First-principles data

berndtite (tin disulfide) in P3̄m1, #164, -2.4% (0001) biaxial strain by revPBE+D3(BJ) -> strain energy Es 12.19 meV per atom, mean biaxial stress (tension positive) -3.942 GPa
matlockite-type ClFSr, +2.4% biaxial strain parallel to (001), zero out-of-plane strain by PET-MAD-S 1.6 (machine-learned potential) -> strain energy Es 8.310 meV per atom, mean biaxial stress (tension positive) 2.639 GPa
GeSi₃ in P3m1, #156, +2% biaxial strain parallel to (101̄0), zero out-of-plane strain by Tersoff (force field) -> strain energy Es 10.90 meV per atom, mean biaxial stress (tension positive) 4.064 GPa
NiPt in R3̄m, #166, +2% (0001) biaxial strain by SevenNet-0 (machine-learned potential) -> strain energy Es 13.55 meV per atom, mean biaxial stress (tension positive) 7.522 GPa
hafnium titanate in P2₁2₁2, #18, +3% [100]/[010] shear strain by DFT-PBEsol -> strain energy Es 3.573 meV per atom, shear stress component 3.431 GPa
B₂FeNi in Pmc2₁, #26, +2.25% [001]/[010] shear strain by DFT-PBEsol -> strain energy Es 1.895 meV per atom, shear stress component 3.518 GPa
L12 AgPt₃ in Pm3̄m, #221, ε = -4.5% along [001], all other strain components zero by EAM (force field) -> strain energy Es 34.04 meV per atom, σ (uniaxial, tension positive) -16.61 GPa
SiO2 in P6322, +2.4% biaxial strain in the (10-10) plane, other dimensions held by Vashishta (force field) -> strain energy Es 4.443 meV per atom, mean biaxial stress (tension positive) 1.861 GPa
strontium aluminum niobate in P4/mmm, #123, -3% biaxial strain parallel to (100), zero out-of-plane strain by SevenNet-l3i5 (machine-learned potential) -> strain energy Es 28.91 meV per atom, mean biaxial stress (tension positive) -13.30 GPa
Ca₃In in Fm3̄m, #225, +2% (001) biaxial strain by MACE-MPA-0 (machine-learned potential) -> strain energy Es 1.757 meV per atom, mean biaxial stress (tension positive) 0.441 GPa
Zn10SSe8Te in Cm, -3% biaxial strain in the (001) plane, other dimensions held by PBE+D3(BJ) -> strain energy Es 20.83 meV per atom, mean biaxial stress (tension positive) -5.159 GPa
FeNi₃ in R3̄m, #166, +1% biaxial strain parallel to (112̄0), zero out-of-plane strain by PET-OMat-S (machine-learned potential) -> strain energy Es 2.934 meV per atom, mean biaxial stress (tension positive) 4.140 GPa
cubic SrTiO3 in Pm-3m, -1% biaxial strain in the (111) plane by RPBE -> strain energy Es 2.705 meV per atom, mean biaxial stress (tension positive) -3.589 GPa
CO₄Sn in I4̄, #82, +2.4% (001) biaxial strain by PET-OMAD-S (machine-learned potential) -> strain energy Es 1.998 meV per atom, mean biaxial stress (tension positive) 1.073 GPa
Ge₂PbSn in P4̄m2, #115, [100] axis strained uniaxially by -0.75% by DFT (LDA) -> strain energy Es 0.364 meV per atom, σ (uniaxial, tension positive) -0.589 GPa
Fe₂HfSi₂ in Pbcm, #57, -1.5% (100) biaxial strain by DFT-PBE (remark: doubtful) -> strain energy Es 8.035 meV per atom